Formula  System  Method  Remark  Result
gaseous GeCl3(hfac)  name: trichloro(hexafluoroacetylacetonato)germane  G0W0@ωB97X-D3(BJ)//ωB97X-D3(BJ)  -  binding energy of occupied level 19, counted from the highest, with levels of like energy grouped 17.3 eV; binding energy of occupied level 20, counted from the highest, with levels of like energy grouped 17.4 eV; binding energy of occupied level 21, counted from the highest, with levels of like energy grouped 18.1 eV; binding energy of occupied level 22, counted from the highest, with levels of like energy grouped 18.9 eV
gaseous Hf(NMe2)2(OH)  name: bis(dimethylamido)(hydroxo)hafnium  G0W0@ωB97X-D3(BJ)//ωB97X-D3(BJ)  not checked against measurements  binding energy of occupied level 19, counted from the highest, with levels of like energy grouped 29.5 eV; binding energy of occupied level 20, counted from the highest, with levels of like energy grouped 39.2 eV
gaseous MoCl5(SMe2)  name: pentachloro(dimethyl sulfide)molybdenum  G0W0@ωB97X-D3(BJ)//ωB97X-D3(BJ)  not checked against measurements  binding energy of occupied level 19, counted from the highest, with levels of like energy grouped 20.8 eV; binding energy of occupied level 20, counted from the highest, with levels of like energy grouped 23.8 eV; binding energy of occupied level 21, counted from the highest, with levels of like energy grouped 24.2 eV; binding energy of occupied level 22, counted from the highest, with levels of like energy grouped 24.6 eV; binding energy of occupied level 23, counted from the highest, with levels of like energy grouped 25.1 eV; binding energy of occupied level 24, counted from the highest, with levels of like energy grouped 26.3 eV
gaseous Si(NMe2)2(OMe)  name: bis(dimethylamido)(methoxo)silicon  G0W0@ωB97X-D3(BJ)//ωB97X-D3(BJ)  not checked against measurements  binding energy of occupied level 19, counted from the highest, with levels of like energy grouped 20.2 eV; binding energy of occupied level 20, counted from the highest, with levels of like energy grouped 20.8 eV; binding energy of occupied level 21, counted from the highest, with levels of like energy grouped 22.3 eV; binding energy of occupied level 22, counted from the highest, with levels of like energy grouped 22.9 eV; binding energy of occupied level 23, counted from the highest, with levels of like energy grouped 27.6 eV; binding energy of occupied level 24, counted from the highest, with levels of like energy grouped 30.8 eV
gaseous SiMe(OMe)2  name: dimethoxo(methyl)silicon  G0W0@ωB97X-D3(BJ)//ωB97X-D3(BJ)  not checked against measurements  binding energy of occupied level 19, counted from the highest, with levels of like energy grouped 31.0 eV; binding energy of occupied level 20, counted from the highest, with levels of like energy grouped 31.5 eV
gaseous HfPh(OMe)3  name: trimethoxo(phenyl)hafnium  G0W0@ωB97X-D3(BJ)//ωB97X-D3(BJ)  not checked against measurements  binding energy of occupied level 19, counted from the highest, with levels of like energy grouped 25.7 eV; binding energy of occupied level 20, counted from the highest, with levels of like energy grouped 30.1 eV
gaseous PdH(acac)  name: (acetylacetonato)hydridopalladium  G0W0@ωB97X-D3(BJ)//ωB97X-D3(BJ)  not checked against measurements  binding energy of occupied level 19, counted from the highest, with levels of like energy grouped 23.9 eV; binding energy of occupied level 20, counted from the highest, with levels of like energy grouped 24.6 eV; binding energy of occupied level 21, counted from the highest, with levels of like energy grouped 31.5 eV